InGaB2As4 [P1] | DFT (PBEsol) (remark: doubtful: it relaxed to a cell whose proportions differ from the given one's by over 8%) | formation enthalpy 0.04 eV per atom